Computed values

| Crystal | Space group | System | Theory | DOS within ~0.4 eV of E_F [states/eV per atom] |
|---|---|---|---|---|
| Ca3PtZn8 | R-3m | neutral Ca vacancy (20-fold site), 48-atom cell | r2SCAN meta-GGA | 0.419 |
| Sc3Bi2Se | C2/m | - | HSE06 hybrid DFT | 0.354 |
| Mg14NiSn | Amm2 | - | DFT (PBEsol) | 0.407 |
| Ti3SnC | C2/m | Ta substitutional on Ti (site 2 of 2), 1 in 18 | r2SCAN+SOC | 0.866 |